* 1T-TaS2 (P-3m1): PBE+D3(BJ) DOS within ~0.4 eV of E_F 0.439 states/eV per atom
* Cd2HgTe3 (I-4m2), neutral Cd interstitial, 30-atom cell: LDA theoretical largest gap near E_F 0.541 eV, theoretical occupied-unoccupied gap 0.541 eV
* Au₃Bi (Pmmn): MS2 theoretical bandgap 0.00 eV
* Hf₂P₂S(101̄1) surface (P3̄m1), 9.3 Å thick layer: GGA-PBE specific surface energy 0.95 J m-2
* ordered Mg₀.₇₅Zn₀.₂₅F₂ (C2/m): SevenNet-0 (machine-learned potential) ΔE_f -3.20 eV atom⁻¹
* ordered Ga₀.₂Al₀.₈P (Imm2): r2SCAN+rVV10 theoretical minimum direct band gap 1.885 eV
* BaSrCl4 (P4/mmm), (101) surface, 8.2 Å film: GGA-PBEsol specific surface energy 0.19 J m-2
* ordered TiCl₁.₅IBr₀.₅ (Pm): HSEsol net magnetization 0.00 Bohr magnetons per atom
* ordered Ga₀.₅Al₀.₅Sb₀.₇₅As₀.₂₅(112̄0) surface (R3m), 6.5 Å thick layer: GGA-PBE nearest-neighbor distance averaged over all atoms 2.606 angstrom, slab thickness d between the centres of the outermost atoms 4.956 angstrom, separation of the closest pair of atoms 2.448 angstrom
* O₆Si₂Ti (C222), N_O center (next to 2 Si), with 4.17% nitrogen: GGA-PBEsol theoretical largest gap near E_F 2.766 eV, theoretical occupied-unoccupied gap 0.379 eV
* B11 AgTi(100) surface (P4/nmm), 8.7 Å thick layer: EAM (force field) specific surface energy 1.30 J m-2
* W3MoSi8 (Cmmm), (010) surface, 11.7 Å film: GGA-PBEsol theoretical bandgap 0.00 eV